DFT results

Compound  Symmetry  Functional  Result
Sc2Ir5GeB2  P4/mbm, no. 127  DFT-r2SCAN  occupation n_4p per Ge atom 2.9; mean energy of the filled germanium 4p states measured from the Fermi level -5.10 eV; occupation n_2p per B atom 2.6; mean energy of the filled boron 2p states measured from the Fermi level -5.46 eV
EuInF6  Fm-3m, no. 225  DFT-r2SCAN  occupation n_5d per Eu atom 0.9; centre of gravity of the occupied Eu 5d states with respect to the top of the valence band -2.96 eV; occupation n_4f per Eu atom 6.1; centre of gravity of the occupied Eu 4f states with respect to the top of the valence band -0.63 eV; occupation n_5s per In atom 0.4; centre of gravity of the occupied In 5s states with respect to the top of the valence band -5.39 eV
Ca2Ir3O8  C2/m, no. 12  DFT-r2SCAN  occupation n_5d per Ir atom 6.7; centre of gravity of the occupied Ir 5d states with respect to the top of the valence band -3.30 eV; occupation n_2p per O atom 5.0; centre of gravity of the occupied O 2p states with respect to the top of the valence band -4.59 eV
Na2CuPt2O6  C2/m  r2SCAN+U  occupation n_3d per Cu atom 9.2; centre of gravity of the occupied Cu 3d states with respect to the top of the valence band -3.43 eV; occupation n_5d per Pt atom 7.7; centre of gravity of the occupied Pt 5d states with respect to the top of the valence band -3.52 eV; occupation n_2p per O atom 5.0; centre of gravity of the occupied O 2p states with respect to the top of the valence band -3.53 eV
BaZnIn2Sn  I4mm, no. 107  DFT-r2SCAN  occupation n_5p per In atom 2.4; mean energy of the filled indium 5p states measured from the Fermi level -3.06 eV; occupation n_5s per Sn atom 1.5; mean energy of the filled tin 5s states measured from the Fermi level -7.53 eV; occupation n_5p per Sn atom 3.2; mean energy of the filled tin 5p states measured from the Fermi level -2.69 eV
YSc2Rh  Cmcm, no. 63  DFT-r2SCAN  occupation n_4d per Y atom 2.1; mean energy of the filled yttrium 4d states measured from the Fermi level -1.53 eV; occupation n_3d per Sc atom 1.7; mean energy of the filled scandium 3d states measured from the Fermi level -1.57 eV; occupation n_4d per Rh atom 8.4; mean energy of the filled rhodium 4d states measured from the Fermi level -2.88 eV
Pt4Zn4Ga3  Immm, no. 71  DFT-r2SCAN  occupation n_5d per Pt atom 9.1; mean energy of the filled platinum 5d states measured from the Fermi level -4.14 eV; occupation n_3d per Zn atom 10; mean energy of the filled zinc 3d states measured from the Fermi level -7.67 eV; occupation n_4s per Ga atom 1.1; mean energy of the filled gallium 4s states measured from the Fermi level -7.71 eV
La5Ga2Te2  Cmce, no. 64  r2SCAN+rVV10  occupation n_5d per La atom 2.1; mean energy of the filled lanthanum 5d states measured from the Fermi level -1.86 eV; occupation n_4f per La atom 0.1; mean energy of the filled lanthanum 4f states measured from the Fermi level -1.51 eV; occupation n_4s per Ga atom 1.1; mean energy of the filled gallium 4s states measured from the Fermi level -5.72 eV